Simulation summary

- Cu1 F6 Mo1 in P-1, no. 2: r2SCAN+U nearest neighbours (Cu–F) 1.89 Å, nearest neighbours (Mo–F) 1.92 Å
- Cs3Pb2Br7 in I4/mmm: r2SCAN+rVV10 nearest neighbours (Pb–Br) 2.94 Å, nearest neighbours (Cs–Br) 3.52 Å